Formula  Symmetry  System  Theory  Remark  Result
transition state of the gas-phase protolysis Rh(EtCp)(CO)2 + HCl → RhCl(CO)2 + EtCpH  -  singlet path; EtCpH: 1-ethylcyclopentadiene  ωB97X-D3(BJ)  -  d(Rh–C) of the breaking bond 2.23 angstrom; Mayer bond order (MBO) of the Rh–C bond being broken 1.61; d(H–Cl) of the breaking bond 1.72 angstrom; Mayer bond order (MBO) of the H–Cl bond being broken 0.41; incipient Rh–Cl bond distance 3.22 angstrom; Mayer bond order (MBO) of the Rh–Cl bond being formed 0.19
a-InGaZnO (In:Ga:Zn = 2:1:2)  -  O atom (neighbours Ga at 1.84 Å (which has 4 O), Zn at 2.01 Å (4 O), Zn at 2.07 Å (4 O), In at 2.21 Å (6 O)), defect-free, quenched sample 6, 1 eV broadening, energy scale calibrated to ZnO's measured peak  r2SCAN with a full core hole  not checked against measurements; a learned potential made the glass  O K-edge XAS peak cross-section (1st of 2 peaks) 1.35 Mb; oxygen K-edge photoabsorption cross section at peak 2 of 2 1.00 Mb
Si-terminated bare CoSi2(111) surface (outermost trilayer Si-Co-Si)  -  surface Si atom (bonded to 3 Co and 2 Si, and to Br and Ti of the adsorbate; 0.1 Å below the adsorbate-free surface's top heavy atom) beside reacted TiBr4 (split into Br3Ti (on Co and Si) and Br (on Co and Si)), coverage 0.91 per nm²  r2SCAN ΔSCF on r2SCAN+rVV10 geometries  its lab check passed, but had no case like this; other products may be lower  E_B(Si 2p3/2) (E_F = 0, calibrated to one experimental line) 99.47 eV; Si 2p3/2 CLS relative to the substrate component 0.08 eV; initial-state Si 2p3/2 chemical shift referenced to the substrate signal 0.09 eV; core-hole screening contribution to the Si 2p3/2 BE shift relative to the substrate signal -0.01 eV
substitutional N on an O site with added H near the amorphous HfO2/amorphous In2O3 interface  -  0.6 Å into the amorphous In2O3 from interface 1  HISS  one site in one model; a metastable level in HSE06; the glass itself may hold the carrier; the passivant doesn't stay bonded at the defect; includes a wider rearrangement of the stack; an unsure charge correction; its depth differs with its charge; the same calculation in HSE06 missed its lab check  (+5/+4) charge transition level above the VBM of amorphous In2O3 2.40 eV; (+4/+3) charge transition level above the VBM of amorphous In2O3 2.56 eV
amorphous In-Ga-Zn oxide (In:Ga:Zn = 3:1:1)  -  O atom (bonded to 3 In and 1 Ga; 4.00 Å from the defect) at interstitial H (charge -1; as a hydroxyl; nearest metals Ga at 2.5 Å, In at 2.6 Å, In at 2.7 Å, Zn at 2.8 Å and In at 2.8 Å)  HSE06 on r2SCAN geometries  such values missed their lab check; a learned potential made the glass; it may ionize in a larger cell; metals trap two of the electrons, and in HSE06 such forms are almost never as stable as charge +1  oxygen-17 quadrupolar coupling C_Q 2.72 MHz
ZnO  -  zinc vacancies, charge -2  PBEsol (partly with r2SCAN force constants) + T-matrix  not checked against measurements; the defect's scattering is probably a little low; a charged defect's resonance can depend on the cell's size; a lower structure may have been missed; this charge state may not be the stable one; rough, as an atom is too loosely held to be harmonic  minimum resonant phonon-scattering frequency, sharp or broad, from the phase shifts δ(ω) 1.3 THz
reaction Ru(Me-amd)2(CO)2* → Ru(Me-amd)(CO)2* + Me-amd* on Ru(10-15) precovered with 5.9 O per nm²  -  1.69 nm² cell, Me-amd: N,N'-dimethylacetamidinate  optB88-vdW//rev-vdW-DF2  the same calculation in rev-vdW-DF2 missed its lab check on clean surfaces' barriers; the layer rearranges into a higher form than its reference, and a lower one may exist; the search may have missed a lower arrangement of the layer  activation barrier relative to the adsorbed reactant 0.03 eV; apparent activation barrier, referenced to the gas-phase reactant -3.90 eV
V2N  P-31m  vacancy-mediated Fe diffusion, on V's site, paired with a vacancy of V  RPBE on r2SCAN geometries  not checked against measurements; activation energies built on it missed their lab check  migration barrier within the (001) plane 2.40 eV; upper-bound activation energy for migration in three dimensions 2.63 eV; highest saddle-point energy for solute jumps, relative to the most stable solute–vacancy pair 1.78 eV
Au  Fm-3m  Va(Au) migration, self-diffusion  r²SCAN  -  activation energy of diffusion with equilibrium vacancies 0.94 eV
the reaction AlH(CH3)2* → AlH(CH3)* + CH3* on Al/Sc-terminated Al3Sc(111) precovered with 10.3 Sc per nm²  -  1.16 nm² cell  r2SCAN+rVV10//rev-vdW-DF2  this method puts whole depositions too far uphill; the program warned about an electronic state; it may split as it lands; may include the slab's own magnetism; an adsorbed state may be short-lived  reaction energy with each species adsorbed separately -0.18 eV
the reaction N2H4* → 2 NH2* on Ir(211) precovered with 1.6 (Cp) per nm²  -  1.82 nm² cell  r2SCAN+rVV10//rev-vdW-DF2  the same calculation in rev-vdW-DF2 missed its lab check on clean surfaces' barriers  activation barrier relative to the adsorbed reactant 0.26 eV; activation energy of the reverse reaction from the separately adsorbed products 2.89 eV
reaction of MoCl3F with HF to form MoCl2F2 and HCl in the gas phase  -  -  transition-state theory with Eckart tunneling on ωB97M-V//ωB97X-D3(BJ)  this method missed its lab check on rates  log10 k at 100 °C (high-pressure limit, k in cm³ molecule⁻¹ s⁻¹) -18.6; log10 k at 200 °C (high-pressure limit, k in cm³ molecule⁻¹ s⁻¹) -17.4; log10 k at 300 °C (high-pressure limit, k in cm³ molecule⁻¹ s⁻¹) -16.6; log10 k at 400 °C (high-pressure limit, k in cm³ molecule⁻¹ s⁻¹) -16.0
bare bixbyite Sc2O3(111)  -  reaction Sc(CF3COO)2* + CF3COOH(g) → Sc(CF3COO)3* + H* (on O) at a top Sc atom (originally bonded to 5 O), 1.67 nm² cell  HSE06-D3(BJ)//r2SCAN+rVV10  not checked against measurements; a state may be metastable  ΔE_uptake of the ligand -2.21 eV
the aqueous cleavage of the Si-N bond of SiF3-N(CH3)SiH3 (a cluster model of SiCN) by water (helped by H3PO4)  -  3 further explicit waters, etchant at 1 mol/L, associative path  r2SCAN-D4/SMD//B3LYP-D4  this method missed its lab check; no saddle was found, so a constrained structure stands in for it  Gibbs energy at 25 °C of the fifth transition state, in which the silicon–nitrogen bond breaks, measured from the separate reactants -4.5 kJ mol⁻¹
gallium silicate model compound SiF3-OGa(OH)2(H2O) undergoing Si–O rupture through acidic hydrolysis with H3O⁺ in aqueous medium  -  3 further explicit waters, etchant at 1 mol/L, associative path  r2SCAN-D4/SMD//B3LYP-D4  this method missed its lab check; includes the metal's uptake of water; the metal may hold too few waters; forms with a further bridge, which can be much lower, were left out  free energy of the fourth transition state (Si–O bond breaking with hydrogen transfer) with respect to the isolated reactants at 25 °C 9.1 kJ mol⁻¹; Gibbs free energy change from the separated reactants to the product complex at 25 °C -16.1 kJ mol⁻¹
reaction Rh(acac)3* → Rh(acac)2* + acac* on Rh(111) precovered with 3.2 C2H5 per nm²  -  1.57 nm² cell, acac: acetylacetonate  rev-vdW-DF2  this method missed its lab check on clean surfaces' barriers; DFT didn't follow the whole path  activation barrier relative to the adsorbed reactant 1.50 eV
amorphous indium-zinc oxide (1:3 In:Zn)  -  Zn atom (bonded to 4 O; 3.98 Å from the defect) at interstitial H (charge -1; as H on metal; nearest metals Zn at 1.7 Å, Zn at 1.8 Å, Zn at 2.4 Å, Zn at 3.0 Å and Zn at 3.3 Å)  HSE06 on r2SCAN geometries  such values missed their lab check; a learned potential made the glass; it may ionize in a larger cell; usually not the lowest form at this charge  C_Q (e²qQ/h) of ⁶⁷Zn -26.0 MHz
TaN  P-6m2  vacancy-mediated Li diffusion, on Ta's site, paired with a vacancy of Ta  RPBE on r2SCAN geometries  not checked against measurements; a structure wasn't relaxed in its final electronic state; activation energies built on it missed their lab check  migration barrier within the (001) plane 2.70 eV; upper-bound activation energy for migration in three dimensions 4.41 eV; highest saddle-point energy for solute jumps, relative to the most stable solute–vacancy pair 0.52 eV
reaction Cu(hfac)(cod)* → Cu(cyclo[CH2CH2CHCHCH2CHCHCH])(hfac)* + H* on Al-terminated θ-CuAl2(001) precovered with 21.9 Cu per nm²  -  1.83 nm² cell, cod: 1,5-cyclooctadiene, hfac: hexafluoroacetylacetonate  rev-vdW-DF2  this method missed its lab check on clean surfaces' barriers; the surface itself rearranges; the layer rearranges into a lower form than its reference; an adsorbed state may be short-lived; it may split as it lands; the barrier may be far too high, as the path may not begin at the reactant's lowest pose; counts from the reactant's rearranged layer; the top may be too high, as its layer is in a higher form than the reactant's; the layer is metastable  activation barrier relative to the adsorbed reactant 1.05 eV
prereaction complex for gas-phase formation of In(CH3S)Cl2 and HCl from InCl3 and CH3SH by protonolysis  -  singlet  ωB97X-D3(BJ)  -  In–Cl distance (bond broken in the reaction) 2.33 angstrom; Mayer bond order (MBO) of the In–Cl bond cleaved during the reaction 0.95; H–S distance (bond broken in the reaction) 1.34 angstrom; Mayer bond order (MBO) of the H–S bond cleaved during the reaction 0.94; d(In–S) for the bond formed by the reaction 2.61 angstrom; Mayer bond order (MBO) of the In–S bond created during the reaction 0.48
surface reaction HCOOH_ads → COOH_ads + H_ads on Mo(110) with 2.9 × 10¹⁴ cm⁻² of preadsorbed (CH3)3CN  -  1.75 nm² cell  harmonic transition-state theory on r2SCAN+rVV10//rev-vdW-DF2  the same calculation in rev-vdW-DF2 missed its lab check on clean surfaces' barriers  base-10 logarithm of the forward reaction rate constant in s⁻¹ at 200 °C 12.0; base-10 logarithm of the forward reaction rate constant in s⁻¹ at 300 °C 12.2; base-10 logarithm of the forward reaction rate constant in s⁻¹ at 400 °C 12.4; log10(k_rev/s⁻¹) at 300 °C, per site at unit coverages 3.9
β-ZrF4(100) plus one ZrF4 formula unit  -  ligand transfer F* + Si(CH3)4 → CH3* + SiF(CH3)3, which hands CH3 to the added Zr atom (originally bonded to 6 F), 1.54 nm² cell  rev-vdW-DF2//r2SCAN+rVV10  r2SCAN+rVV10 missed its lab check on barriers; a lower path may exist  activation energy from the adsorbed state 1.47 eV; apparent activation barrier relative to the separated reactants 1.19 eV; backward barrier from the adsorbed product state 1.13 eV; overall activation energy with desorption included, taken as the largest climb from any state to a later one 1.47 eV
a-InGaZnO4 (cooling rate 3 K/ps)  -  O atom (bonded to 1 In, 1 Ga and 1 Zn; 2.47 Å from the defect) at interstitial H (charge -1; as H on metal; nearest metals Zn at 1.6 Å, Ga at 1.7 Å, Zn at 3.0 Å, Ga at 3.2 Å and In at 3.3 Å)  r²SCAN  such values missed their lab check; a learned potential made the glass; usually not the lowest form at this charge  oxygen-17 quadrupolar coupling C_Q 3.07 MHz; asymmetry η_Q of the quadrupole coupling tensor 0.84
α-quartz SiO2  P3221  Zr on Si's site next to interstitial Cu, charge 0, spin 1/2, about C1 symmetry, nucleus: Si with 4 O at 1.59 to 1.62 Å, 4.74 Å from the atom with the most spin  r2SCAN on HSE06 geometries  this charge is never the stable one; the isotropic part lacks core polarization  ²⁹Si isotropic hyperfine coupling constant -7.39 MHz; ²⁹Si anisotropic HFCC A_aniso (A∥ = A_iso + 2A_aniso) -0.39 MHz